Computed values

Li7TaO6 in R3, #146, sheared by +0.75% between the [0001] and [11-20] axes by DFT (PBEsol) => median energy of the optical transitions 8.467 eV, energy relative to the unstrained cell 0.119 meV/atom, shear stress 0.583 GPa
Cd2Pb2SSe3 in P3m1, #156 by DFT (PBEsol) => volume 31.5 Å³ per atom
W2TiMoSe8 in Pmm2, #25 by r2SCAN+rVV10 => volume 21.0 Å³ per atom
InAu2Sb3 in Imm2 by r2SCAN+D3(BJ) => density of states within about 0.2 eV of the Fermi level 0.430 states/eV per atom